{"formula": "Co2Ga2Sr", "sg": "P4/nmm", "xc": "PBEsol", "C33 [GPa]": 123.0, "C44 [GPa]": 40.40, "Hill-averaged Poisson ratio": 0.337, "polycrystalline P-wave velocity [km/s]": 4.565, "transverse acoustic velocity v_T in polycrystalline form [km/s]": 2.263, "Debye temperature from elastic constants [K]": 294.9}
{"formula": "Ga4AlN2P3", "sg": "R3m", "case": "(11-20) surface, 7.2 Å film", "xc": "LDA", "EA [eV]": 4.55}
{"formula": "RbScO2", "sg": "I-42d", "xc": "PBEsol", "C13 [GPa]": 40.15, "C33 [GPa]": 47.37, "C44 [GPa]": 22.47, "Hill-averaged Poisson ratio": 0.334, "polycrystalline P-wave velocity [km/s]": 4.522, "transverse acoustic velocity v_T in polycrystalline form [km/s]": 2.260}
{"formula": "Ir2MgRhY3Zn2", "sg": "Amm2", "case": "(010) facet, thickness t = 6.2 Å", "xc": "PBEsol+DMFT", "highest long-lived on-site d-electron moment in the paramagnetic (PM) phase [Bohr magnetons]": 0.031, "largest instantaneous d-shell moment m_inst [Bohr magnetons]": 1.026, "quasi-particle mass in units of the bare band mass": 1.010}
{"formula": "BiCuP2Se6", "sg": "R-3", "case": "freestanding sheet, 1 monolayer", "xc": "r²SCAN+D3(BJ)", "remark": "doubtful", "EA [eV]": 4.23}
{"formula": "Pd8W", "sg": "I4/mmm", "case": "(100) facet, thickness t = 8.2 Å", "xc": "PBEsol", "work function φ [eV]": 4.97}
{"formula": "Ga3GeSr2Zn4", "sg": "C222", "case": "substitutional Al impurity at the Ga site (Al_Ga) (4-fold site), 1/9 substitution", "xc": "r²SCAN", "a-axis length [Å]": 6.104, "b-axis length [Å]": 6.113, "unit-cell edge length c [Å]": 10.84, "⟨d_NN⟩ (dopant site, 4-fold coordination) [Å]": 2.620, "relative change in volume per atom [%]": 0.026}
{"formula": "Cr5W", "sg": "P-1", "xc": "rev-vdW-DF2", "N(E) within ~0.4 eV of E_F [states/eV per atom]": 0.795}
{"formula": "Ag2Cu3NiSn2", "sg": "Pm", "case": "neutral Ag-on-Cu antisite defect (Ag_Cu) (site 3 of 3), supercell size: 32 atoms", "xc": "r²SCAN", "N(E) within ~0.4 eV of E_F [states/eV per atom]": 0.350}
{"formula": "Al2As6BGa3", "sg": "Cm", "xc": "PET-OMAD-S (machine-learned potential)", "bulk elastic modulus [GPa]": 72}
{"formula": "Al2GaN3", "sg": "C2/m", "case": "(100) facet, thickness t = 6.2 Å", "xc": "HSE06", "average nearest-neighbor distance [Å]": 2.018, "film thickness measured between the outermost atomic centers [Å]": 4.113, "shortest nearest-neighbor distance [Å]": 1.970}
{"formula": "C4SiTa2Zr", "sg": "P3m1", "xc": "r²SCAN-L", "remark": "doubtful: it includes the strain energy of another functional's geometry", "formation energy from the elements [eV per atom]": -0.11}
{"formula": "As2AuHf6", "sg": "P-62m", "case": "(10-10) facet, thickness t = 19.3 Å", "xc": "rev-vdW-DF2", "N(E) within ~0.2 eV of E_F [states/eV per atom]": 0.799}
{"formula": "O6SnSrTe", "sg": "P312", "case": "(11-20) facet, thickness t = 5.3 Å", "xc": "PBEsol", "surface formation energy [J/m^2]": 1.08}
{"formula": "Co7IrNi2", "sg": "C2/m", "case": "(100) facet, thickness t = 18.7 Å", "xc": "HISS", "remark": "doubtful: it includes the strain energy of another functional's geometry", "surface formation energy [J/m^2]": 2.13}
{"formula": "GdO3Sc", "sg": "Pnma", "xc": "HSE06", "net spin moment [Bohr magnetons per atom]": 1.40}